First-principles data

dietzeite (Ca₂CrO₄(IO₃)₂·H₂O) / r2SCAN meta-GGA / electron effective mass mn* (density of states) 20 m₀ / effective DOS Nc (T = 300 K) 2.3e+21 per cm³ / energy separation to the next conduction band 0.00 eV / hole effective mass 26 m₀ / hole density-of-states effective mass 18 m₀ / effective density of states for holes at T = 300 K 1.9e+21 per cm³
orthorhombic K₂SrTiO₄ (Pmn2₁) / r2SCAN meta-GGA / electron effective mass mn* (density of states) 0.64 m₀ / effective DOS Nc (T = 300 K) 1.3e+19 per cm³ / energy separation to the next conduction band 1.26 eV / hole effective mass 17 m₀ / hole density-of-states effective mass 18 m₀ / effective density of states for holes at T = 300 K 1.8e+21 per cm³
PbPtCrO6 (P-31c) / r2SCAN meta-GGA / electron effective mass mn* (density of states) 5.2 m₀ / effective DOS Nc (T = 300 K) 2.9e+20 per cm³ / ΔE to next CB (same spin) 0.00 eV / hole effective mass 4.6 m₀ / hole density-of-states effective mass 6.6 m₀ / effective density of states for holes at T = 300 K 4.3e+20 per cm³
rhombohedral La₇ZnCl₁₂ (R3̄) / r2SCAN+rVV10 / electron effective mass mn* (density of states) 2.3 m₀ / effective DOS Nc (T = 300 K) 8.5e+19 per cm³ / ΔE to next CB (same spin) 0.28 eV / hole effective mass 0.51 m₀ / hole density-of-states effective mass 2.2 m₀ / effective density of states for holes at T = 300 K 8.2e+19 per cm³
TlCaScBr6 (P-31c) / r2SCAN+rVV10 / electron effective mass mn* (density of states) 4.6 m₀ / effective DOS Nc (T = 300 K) 2.5e+20 per cm³ / energy separation to the next conduction band 0.00 eV / hole effective mass 0.76 m₀ / hole density-of-states effective mass 0.73 m₀ / effective density of states for holes at T = 300 K 1.6e+19 per cm³
monoclinic Ag₂Cr₂PS₆ (C2/m) / r2SCAN meta-GGA / electron effective mass mn* (density of states) 11 m₀ / effective DOS Nc (T = 300 K) 8.7e+20 per cm³ / ΔE to next CB (same spin) 0.11 eV / hole effective mass 1.5 m₀ / hole density-of-states effective mass 5.9 m₀ / effective density of states for holes at T = 300 K 3.6e+20 per cm³
triclinic ThV₂O₇·2H₂O (P1̄) / r2SCAN meta-GGA / electron effective mass mn* (density of states) 7.8 m₀ / effective DOS Nc (T = 300 K) 5.5e+20 per cm³ / energy separation to the next conduction band 0.01 eV / hole effective mass 4.4 m₀ / hole density-of-states effective mass 5.9 m₀ / effective density of states for holes at T = 300 K 3.6e+20 per cm³
monoclinic Ag₃AmF₇ (Cm) / r2SCAN meta-GGA / electron effective mass mn* (density of states) 18 m₀ / effective DOS Nc (T = 300 K) 1.9e+21 per cm³ / ΔE to next CB (same spin) 0.19 eV / energy offset to the CBM of the other spin channel 1.91 eV / hole effective mass 8.0 m₀ / hole density-of-states effective mass 6.4 m₀
CuSb2F8 (C2/m) / r2SCAN+rVV10 / electron effective mass mn* (density of states) 16 m₀ / effective DOS Nc (T = 300 K) 1.6e+21 per cm³ / ΔE to next CB (same spin) 2.97 eV / hole effective mass 5.8 m₀ / hole density-of-states effective mass 14 m₀ / effective density of states for holes at T = 300 K 1.3e+21 per cm³
tetragonal Ba₂In₂O₅ (I4̄2m) / r2SCAN meta-GGA / electron effective mass mn* (density of states) 0.38 m₀ / effective DOS Nc (T = 300 K) 5.8e+18 per cm³ / energy separation to the next conduction band 2.77 eV / hole effective mass 2.1 m₀ / hole density-of-states effective mass 2.2 m₀ / effective density of states for holes at T = 300 K 8.2e+19 per cm³
tetragonal SrMg₃₀MnO₃₂ (P4/mmm) / r2SCAN+U / electron effective mass mn* (density of states) 0.24 m₀ / effective DOS Nc (T = 300 K) 2.9e+18 per cm³ / ΔE to next CB (same spin) 1.10 eV / energy offset to the CBM of the other spin channel 0.07 eV / hole effective mass 38 m₀ / hole density-of-states effective mass 8.2 m₀
orthorhombic FeF₂ (Pbca) / r2SCAN+U / electron effective mass mn* (density of states) 0.54 m₀ / effective DOS Nc (T = 300 K) 1e+19 per cm³ / ΔE to next CB (same spin) 0.52 eV / hole effective mass 44 m₀ / hole density-of-states effective mass 23 m₀ / effective density of states for holes at T = 300 K 2.8e+21 per cm³
triclinic C₂₀H₆F₁₂O₁₂S₄ (P1̄) / r2SCAN+rVV10 / electron effective mass mn* (density of states) 7.1 m₀ / effective DOS Nc (T = 300 K) 4.7e+20 per cm³ / energy separation to the next conduction band 0.77 eV / hole effective mass 11 m₀ / hole density-of-states effective mass 8.5 m₀ / effective density of states for holes at T = 300 K 6.2e+20 per cm³
NaV(NH3)O3 (P63) / r2SCAN meta-GGA / electron effective mass mn* (density of states) 30 m₀ / effective DOS Nc (T = 300 K) 4.2e+21 per cm³ / energy separation to the next conduction band 0.00 eV / hole effective mass 7.0 m₀ / hole density-of-states effective mass 6.3 m₀ / effective density of states for holes at T = 300 K 4e+20 per cm³
orthorhombic La₃SbS₆ (Cmc2₁) / r2SCAN+rVV10 / electron effective mass mn* (density of states) 2.0 m₀ / effective DOS Nc (T = 300 K) 7.2e+19 per cm³ / energy separation to the next conduction band 0.28 eV / hole effective mass 3.3 m₀ / hole density-of-states effective mass 5.9 m₀ / effective density of states for holes at T = 300 K 3.6e+20 per cm³
monoclinic Mo₂O₃(PO₄)₂ (P2₁/m) / r2SCAN meta-GGA / electron effective mass mn* (density of states) 10 m₀ / effective DOS Nc (T = 300 K) 7.9e+20 per cm³ / energy separation to the next conduction band 0.16 eV / hole effective mass 3.6 m₀ / hole density-of-states effective mass 6.1 m₀ / effective density of states for holes at T = 300 K 3.8e+20 per cm³
cubic TiCoBi (F4̄3m) / r2SCAN meta-GGA / electron effective mass mn* (density of states) 4.3 m₀ / effective DOS Nc (T = 300 K) 2.2e+20 per cm³ / energy separation to the next conduction band 0.35 eV / hole effective mass 1.0 m₀ / hole density-of-states effective mass 3.0 m₀ / effective density of states for holes at T = 300 K 1.3e+20 per cm³
BaB5O7F3 (Cmc21) / r2SCAN meta-GGA / electron effective mass mn* (density of states) 0.64 m₀ / effective DOS Nc (T = 300 K) 1.3e+19 per cm³ / energy separation to the next conduction band 0.72 eV / hole effective mass 5.9 m₀ / hole density-of-states effective mass 9.5 m₀ / effective density of states for holes at T = 300 K 7.4e+20 per cm³
TlSmW2O8 (C2/c) / r2SCAN meta-GGA / electron effective mass mn* (density of states) 3.2 m₀ / effective DOS Nc (T = 300 K) 1.5e+20 per cm³ / energy separation to the next conduction band 0.20 eV / hole effective mass 1.7 m₀ / hole density-of-states effective mass 1.6 m₀ / effective density of states for holes at T = 300 K 5.1e+19 per cm³
rhombohedral Cs₃Ce₃ThTe₈ (R3̄m) / r2SCAN+rVV10 / electron effective mass mn* (density of states) 14 m₀ / effective DOS Nc (T = 300 K) 1.3e+21 per cm³ / ΔE to next CB (same spin) 0.00 eV / energy offset to the CBM of the other spin channel 0.10 eV / hole density-of-states effective mass 22 m₀ / effective density of states for holes at T = 300 K 2.6e+21 per cm³
CrWO4 (Cmmm) / r2SCAN+U / electron effective mass mn* (density of states) 1.3 m₀ / effective DOS Nc (T = 300 K) 3.9e+19 per cm³ / ΔE to next CB (same spin) 1.49 eV / energy offset to the CBM of the other spin channel 1.07 eV / hole effective mass 0.88 m₀ / hole density-of-states effective mass 3.6 m₀
monoclinic TlCaVBr₆ (C2/c) / r2SCAN+U+rVV10 / electron effective mass mn* (density of states) 1.6 m₀ / effective DOS Nc (T = 300 K) 5.2e+19 per cm³ / ΔE to next CB (same spin) 0.02 eV / energy offset to the CBM of the other spin channel 1.25 eV / hole effective mass 0.80 m₀ / hole density-of-states effective mass 0.70 m₀
orthorhombic NH₃BH₃ (Cmc2₁) / r2SCAN+rVV10 / electron effective mass mn* (density of states) 1.2 m₀ / effective DOS Nc (T = 300 K) 3.3e+19 per cm³ / energy separation to the next conduction band 1.46 eV / hole effective mass 2.3 m₀ / hole density-of-states effective mass 2.5 m₀ / effective density of states for holes at T = 300 K 1e+20 per cm³
trigonal SrMg₅Bi₄ (P3̄m1) / r2SCAN+rVV10 / electron effective mass mn* (density of states) 1.3 m₀ / effective DOS Nc (T = 300 K) 3.7e+19 per cm³ / energy separation to the next conduction band 0.43 eV / hole effective mass 0.28 m₀ / hole density-of-states effective mass 0.48 m₀ / effective density of states for holes at T = 300 K 8.3e+18 per cm³